Crystal  System  Theory  Remark  Mean initial-state Ti 2p binding-energy shift (relative to the mean line inside the electrode) [eV]  Lowest initial-state Ti 2p binding-energy shift (relative to the mean line inside the electrode) [eV]  Highest initial-state Ti 2p binding-energy shift (relative to the mean line inside the electrode) [eV]
TiN(111)/orthorhombic Hf0.5Zr0.5O2/TiN(111) stack  model's 40 Ti atoms bonded to six N in the electrode in a stack  PBEsol on r2SCAN geometries  atoms' shifts narrowly missed their lab check; one small model of the interface; the stack's own moments are left out  0.00  -0.14  0.11